Calculated properties

compound & case & method & remark & result \\
\hline
transition state for S diffusion into Ir(111) & 1.7 S atoms/nm², between its most stable site on the surface and that up to 2.15 Å deep & rev-vdW-DF2 & - & lower frequency of the two S modes orthogonal to the reaction coordinate in a rigid host 248 cm⁻¹; S vib. freq. (fixed host, higher of 2 modes ⊥ to path) 412 cm⁻¹ \\
transition state for diffusion of S into the Si-terminated tetragonal MoSi2(112) surface & 1.2 S atoms/nm², between its most stable site up to 2.15 Å deep and that 2.15 to 4.3 Å deep & rev-vdW-DF2 & rough, as the saddle is mainly a motion of other atoms; the saddle leads to a state with a displaced host atom & lower frequency of the two S modes orthogonal to the reaction coordinate in a rigid host 263 cm⁻¹; S vib. freq. (fixed host, higher of 2 modes ⊥ to path) 339 cm⁻¹ \\
S absorbed interstitially just under the Al-terminated RuAl(100) surface & 1.4 S atoms/nm², most stable site up to 2.15 Å deep & rev-vdW-DF2 & a host atom moved far off its site; metastable, as a structure with a displaced host atom lies over 1 eV lower & lowest of the three vibrational frequencies of S (host atoms fixed) 182 cm⁻¹; S vibrational frequency (second highest of three modes, frozen lattice) 261 cm⁻¹; vibrational wavenumber of S in the frozen host (highest of its three modes) 467 cm⁻¹ \\
atomic sulfur on Al(111) & 2.0 S atoms/nm², most stable site & rev-vdW-DF2 & - & lowest of the three vibrational frequencies of S (host atoms fixed) 195 cm⁻¹; S vibrational frequency (second highest of three modes, frozen lattice) 201 cm⁻¹; vibrational wavenumber of S in the frozen host (highest of its three modes) 283 cm⁻¹ \\